Formula; Symmetry; System; Theory; Remark; Result
2×1-reconstructed (100) face of silicon with one hydrogen atom chemisorbed on every dimer atom; -; "band of the antisymmetric deformation of CH3 bonded to C (mixed with the scissor of CH2 bonded to C and N; antisymmetric deformation of CH3 bonded to N; 7 modes per cell) at the reacting site after the step Si-H* + Hf(NEtMe)4 → Si-Hf(NEtMe)3* + HNEtMe, 1.2 nm² supercell"; r2SCAN+rVV10; the product may have lower forms; "harmonic band position averaged over modes with intensities as weights 1471 1/cm; harmonic wavenumber with deuterium substituted for hydrogen 1059 1/cm"
amorphous 4:2:3 indium-gallium-zinc oxide; -; "O atom (bonded to 1 In, 1 Ga and 1 Zn; to 2 In and 1 Ga without the defect; 2.48 Å from the defect) at interstitial H (charge -1; as H on metal; nearest metals In at 1.8 Å, In at 2.0 Å, Ga at 2.8 Å, Zn at 3.3 Å and Zn at 3.4 Å)"; LAK on r2SCAN geometries; "such values missed their lab check; a learned potential made the glass; usually not the lowest form at this charge; includes a lasting rearrangement of the glass"; C_Q (e²qQ/h) of ¹⁷O 4.20 MHz
cubic Ir; Fm-3m; freestanding 1.78 nm thick membrane with (111) surface orientation, made, 8 ML thick; DFT (r2SCAN); -; g(E_F), electronic density of states per atom at the Fermi level 0.948 states/(eV atom)
monoclinic InGaZnO4; P2/m; vacancy–Sn defect pair (V_O–Sn_In), ordered cation arrangement, In site coordinated by 6 O (mean bond 2.19 Å), O site coordinated by 1 Ga + 3 In (mean bond 2.15 Å), magnetization 0 μB in the +3 charge state and 1 μB in the +2 charge state, metastable geometry in the +2 charge state; HISS; "one charge is never the lowest (negative U); the pair isn't bound at some charges; this method missed its lab check"; "(3+/2+) charge transition level above the VBM 3.17 eV; (3+/2+) charge transition level below the CBM 0.87 eV"
HfO2/SiO2 bilayer on (001) silicon; -; model's 3 O atoms bonded to one Hf and one Si in the amorphous HfO2 in a stack; PBEsol on HSE06 geometries; "atoms' shifts narrowly missed their lab check; one small model of the interface; includes this model's interface dipole"; "average oxygen 1s binding-energy shift without final-state effects, measured from the mean line position inside the amorphous SiO2 on the channel's upper surface -0.54 eV; lowest initial-state O 1s XPS shift from the average binding energy inside the amorphous SiO2 on the top side of the channel -1.09 eV; maximum initial-state contribution to the O 1s chemical shift with respect to the interior average of the amorphous SiO2 on the channel's upper surface -0.11 eV"
AlN; -; substitutional C on the N site (C_N), charge +1, spin 1, about C1 symmetry, nucleus: N with 4 Al at 1.87 to 1.91 Å, 3.09 Å from the atom with the most spin, mean of 3 alike; DD-PBE0 on HSE06 geometries; -; "¹⁴N isotropic hyperfine coupling constant 2.05 MHz; ¹⁴N anisotropic hyperfine constant b (A∥ = a + 2b) 1.90 MHz; e²Qq/h (¹⁴N) 0.46 MHz; Voronoi spin population of the atom 0.065 electrons"
α-cristobalite SiO2(101) with 4.9 single silanols per nm²; -; "band of the Si-O stretch of O bonded to Hf and Si (mixed with the Hf-O stretch of O bonded to Hf and Si; one mode per cell) at the reacting site before the step O-HfCl3* + N2H4 → O-HfCl2(NHNH2)* + HCl (earlier: HfCl4 binds at O-H and loses Cl as HCl), 1.6 nm² cell"; DFT-PBEsol; not checked against measurements; IR band intensity per simulation cell (electric field along the surface normal) 340 km/mol
subsurface interstitial H under the Mo(110) surface; -; the most weakly bound atom of an adsorbed layer of 14.3 H atoms/nm² (8 per cell), with the others left on the surface, most stable site up to 2.15 Å deep; rev-vdW-DF2; -; "H height above the topmost atoms of the clean surface -0.42 Å; distance from the hydrogen atom to its nearest molybdenum neighbor 1.84 Å; distance of the hydrogen atom from the nearest neighboring hydrogen atom 2.07 Å; distance d_H–H to the nearest neighbouring H of the overlayer 2.07 Å; H Bader charge -0.47 e"
GaN; -; vacancy–Ge defect pair (V_Ga–Ge_Ga), charge -1, spin 1/2, about Cs symmetry, nucleus: Ga with 4 N at 1.92 to 1.98 Å, 1.92 Å from the atom with the most spin, mean of 2 alike; hybrid DFT (HSE06); -; "e²qQ/h for ⁶⁹Ga 16.7 MHz; quadrupolar asymmetry parameter η_Q 0.14; Voronoi spin population of the atom -0.006 electrons; l = 0 projected spin population in the atom's PAW sphere -0.006 electrons; p-orbital spin population in the atom's PAW sphere -0.012 electrons; d-projected spin magnetization within the atom's PAW sphere 0.008 electrons"
clean ruthenium (0001) surface; -; "reaction Ru(tmm)(CO)3 → C7H5O3Ru* + H* (by C-H scission; Ru(tmm)(CO)3 = tricarbonyl(trimethylenemethane)ruthenium) at a full inhibitor layer of pivalic acid (bound by tBuCOOH → C5H9O2* + ½ H2; 3.8 per nm²), 1.57 nm² surface unit cell"; r2SCAN+rVV10; the inhibitors move aside, over an unknown barrier; "Bader charge of the reacting Ru atom at the transition state 0.12 e; Bader charge of the reacting C atom at the transition state -0.38 e; Bader charge of the reacting H atom at the transition state -0.02 e"
S in place of one Ni atom 4.2 Å below the Al/Ni-terminated NiAl(110) surface; -; -; BEEF-vdW on rescaled rev-vdW-DF2 geometries; the same calculation in rev-vdW-DF2 missed its lab check on pure metals; E_f(S_Ni) referenced to H2S(g) − H2(g) and to FM bulk Ni 2.64 eV
the gas-phase dissociative electron attachment e⁻ + GeEt2 → GeEt⁻ + C2H5; -; -; B2GP-PLYP-D3(BJ)//ωB97X-D3(BJ); not checked against measurements; 0 K thermochemical threshold energy 1.72 eV